A two-dimensional crystal of HfSeO (+2% in-plane biaxial strain) was studied in PBEsol, where its lowest optical-branch frequency at the BZ center (negative for an imaginary mode) equals 126.3 cm^-1.
zinc blende aluminium arsenide (biaxial ε_∥ = -0.5%, (001) plane) was studied in PBEsol, where its lowest optical-branch frequency at the BZ center (negative for an imaginary mode) equals 354.0 cm^-1.
WMgZn2O6 (I4/m, no. 87) was studied in r2SCAN, where its lowest optical-branch frequency at the BZ center (negative for an imaginary mode) equals -280.6 cm^-1.
Within PBEsol, Si2C3 (I-4m2, no. 119) (uniaxially strained by +1.2% along [001]) is found to have a lowest optical-branch frequency at the BZ center (negative for an imaginary mode) of 221.4 cm^-1.
Within AM05, Zn3Cs2N2Te (P6/mmm, no. 191) is found to have a lowest optical-branch frequency at the BZ center (negative for an imaginary mode) of -50.18 cm^-1.
Within LDA, BCT-zinc monoxide (under 3 GPa) is found to have a lowest optical-branch frequency at the BZ center (negative for an imaginary mode) of -27.45 cm^-1.
Within PBE, BiCuO2 (P4mm, no. 99) is found to have a lowest optical-branch frequency at the BZ center (negative for an imaginary mode) of 108.4 cm^-1.
NbHfN2 (P-6m2, no. 187) (uniaxially strained by +2% along [11-20]) was studied in PBEsol, where its lowest optical-branch frequency at the BZ center (negative for an imaginary mode) equals 132.8 cm^-1.
Within PET-OMat-S (machine-learned potential), ordered In0.75Ga0.25P0.25Sb0.5As0.25 (Pmm2, no. 25) (uniaxially strained by -1% along [001]) is found to have a lowest optical-branch frequency at the BZ center (negative for an imaginary mode) of 43.28 cm^-1.
Within PW91, 3C-gallium monophosphide (under biaxial strain of +2% in the (110) plane, other dimensions fixed) is found to have a lowest optical-branch frequency at the BZ center (negative for an imaginary mode) of 330.9 cm^-1.
Within PBE, NaInO2 (R-3m) (+2.4% biaxial strain in the (0001) plane, other dimensions held) is found to have a lowest optical-branch frequency at the BZ center (negative for an imaginary mode) of 122.5 cm^-1, an average ε_∞ of 4.093 and a mean long-wavelength refractive index of 2.023.
Within PBE, Sc2YN3 (P-3m1, no. 164) (ε = +2% along [0001], all other strain components zero) is found to have a lowest optical-branch frequency at the BZ center (negative for an imaginary mode) of 134.0 cm^-1.
Within PET-OMat-S (machine-learned potential), GaAlNP (P3m1) (-1.2% uniaxial strain along [11-20]) is found to have a lowest optical-branch frequency at the BZ center (negative for an imaginary mode) of 110.4 cm^-1.
PbHfBa2O6 (P4/mmm, no. 123) was studied in MACE-MPA-0 (machine-learned potential), where its lowest optical-branch frequency at the BZ center (negative for an imaginary mode) equals 68.49 cm^-1.
Within MACE-MPA-0 (machine-learned potential), Hf2ZrNbO8 (Amm2) is found to have a lowest optical-branch frequency at the BZ center (negative for an imaginary mode) of 64.76 cm^-1.
sodium monoxide (Pn-3m, no. 224) was studied in SevenNet-0 (machine-learned potential), where its lowest optical-branch frequency at the BZ center (negative for an imaginary mode) equals -95.15 cm^-1.
Within LDA, tin(II) oxide (Pmn21, no. 31) is found to have a lowest optical-branch frequency at the BZ center (negative for an imaginary mode) of 99.58 cm^-1.
B2AlP2As (P3m1, no. 156) (uniaxially strained by +1.2% along [0001]) was studied in PBE+D3, where its lowest optical-branch frequency at the BZ center (negative for an imaginary mode) equals 106.8 cm^-1.
Within PET-OMat-S (machine-learned potential), Co5Ir3 (Cmm2, no. 35) is found to have a lowest optical-branch frequency at the BZ center (negative for an imaginary mode) of 84.90 cm^-1.
AgNi4Er (F-43m, no. 216) was studied in MACE-MPA-0 (machine-learned potential), where its lowest optical-branch frequency at the BZ center (negative for an imaginary mode) equals 116.9 cm^-1.
Ag3VO4 (C2/c) (-2.25% biaxial strain in the (001) plane) was studied in r2SCAN, where its lowest optical-branch frequency at the BZ center (negative for an imaginary mode) equals 42.08 cm^-1, its average ε_∞ equals 5.865 and its mean long-wavelength refractive index equals 2.422.
Within LDA, 1T-TiS2 (P-3m1) (+2% biaxial strain in the (0001) plane) is found to have a lowest optical-branch frequency at the BZ center (negative for an imaginary mode) of 176.6 cm^-1.
ordered Cd0.5Zn0.5S0.25Se0.75 (Pm, no. 6) was studied in Stillinger-Weber (force field), where its lowest optical-branch frequency at the BZ center (negative for an imaginary mode) equals 79.47 cm^-1.
WNiCa2O6 (Fm-3m, no. 225) was studied in MACE-MPA-0 (machine-learned potential), where its lowest optical-branch frequency at the BZ center (negative for an imaginary mode) equals -227.0 cm^-1.